Simulation summary

Formula, Symmetry, Method, Result
CeGdCu2O2Se2, P4mm, r2SCAN, magnetisation 0.51 T
Au2InPd6, "C2/m, monoclinic", r2SCAN, interband ε2 (3 eV) 10; interband ε2 (5 eV) 5.3
Br6In2TiTl, "P-1, triclinic", r2SCAN+U+rVV10, nearest neighbours (Ti–Br) 2.56 Å; nearest neighbours (In–Br) 3.12 Å; nearest neighbours (Tl–Br) 3.24 Å
NbPd5As, P4/mmm, r2SCAN, plasma frequency 2.68 eV; rms Fermi velocity 2.59 ×10⁵ m/s; resistivity times mean free path 19.4 ×10⁻¹⁶ Ω m²; lowest plasma frequency 2.09 eV; highest plasma frequency 2.93 eV; resistivity times mean free path along best axis 15.7 ×10⁻¹⁶ Ω m²